DFT results

barium dititanate (Cmcm) / TASK / theoretical TASK band gap indirectness (E_dir − Eg): 0.09 eV
Ba2ZrS4 (P42/ncm) / TASK / theoretical TASK band gap indirectness (E_dir − Eg): 0.00 eV
Sr3As4 (Fdd2) / TASK / theoretical TASK band gap indirectness (E_dir − Eg): 0.21 eV
GeSiS3 (P2_1/c) / TASK / theoretical TASK band gap indirectness (E_dir − Eg): 0.00 eV
Cs2PaF7 (C2/c) / TASK / theoretical TASK band gap indirectness (E_dir − Eg): 0.00 eV
ordered Cd0.25Zn0.75S (P-43m) / TASK / theoretical TASK band gap indirectness (E_dir − Eg): 0.00 eV
Cd3BeS4 (P-43m) / TASK / theoretical TASK band gap indirectness (E_dir − Eg): 0.02 eV
K2CuTaSe4 (Fddd) / TASK / theoretical TASK band gap indirectness (E_dir − Eg): 0.09 eV
LiBeP (P4/nmm) / TASK / theoretical TASK band gap indirectness (E_dir − Eg): 0.46 eV
AgHg2BS4 (Pmn2_1) / TASK / theoretical TASK band gap indirectness (E_dir − Eg): 0.00 eV
Er2O2Te (I4/mmm) / TASK (remark: 4f levels left out) / theoretical TASK band gap indirectness (E_dir − Eg): 1.63 eV
Mg2HgS3 (Cmc2_1) / TASK / theoretical TASK band gap indirectness (E_dir − Eg): 0.00 eV
Al2CS (I-42d) / TASK / theoretical TASK band gap indirectness (E_dir − Eg): 0.00 eV